DFT results

When Sc3OsC4 (scandium osmium carbide) (C2/m, No. 12) is calculated with HSE06+SOC, the undoped conductivity over relaxation time (third, 300 K) is 40 ×10¹⁸ per Ω m s, the undoped conductivity over relaxation time (third, 600 K) is 42 ×10¹⁸ per Ω m s and the undoped conductivity over relaxation time (third, 900 K) is 44 ×10¹⁸ per Ω m s.

We ran r²SCAN+SOC on Mo2TeSe2S (P3m1, No. 156) (remark: The undoped crystal's own electrons and holes change the coefficient by 10 μV/K or more up to 10²⁰ per cm³ at 300 K, up to 10²⁰ at 600 K and up to 10²¹ at 900 K, and the second set's often at heavier doping and lower temperature too. Those values hang on the overlap, and on giving electrons and holes the same relaxation time. r2SCAN can close a real gap. HSE06 gives these bands no gap) and found that its undoped conductivity over relaxation time (a, 300 K) is 7.9 ×10¹⁸ per Ω m s, its undoped conductivity over relaxation time (a, 600 K) is 11 ×10¹⁸ per Ω m s and its undoped conductivity over relaxation time (a, 900 K) is 14 ×10¹⁸ per Ω m s.